Computed values

Compound  Space group  Functional  Result
UNd3K3S8  R-3m  r²SCAN+rVV10  mh (∥ ab) 3.3 m_0
ordered RaSe0.25S0.75  Cmmm  r²SCAN+rVV10 shifted to the HSE06 gap  direct-transition absorption onset at α = 1 × 10⁴ cm⁻¹ 3.22 eV; calculated absorption onset relative to the band gap 0.03 eV; direct-transition absorption onset at α = 10 × 10⁴ cm⁻¹ 3.68 eV; α_dir(589 nm) 0.00 per μm; photovoltaic efficiency limit of a 0.5 μm film from direct optical transitions 2.7 %